Crystal; Space group; Method; Largest ωLO among the polar modes [cm^-1]
ordered CuInTe1.5S0.5; C2, No. 5; r²SCAN and r²SCAN+rVV10; 297
NaMnSb; P4/nmm, No. 129; r²SCAN and HSE06; 214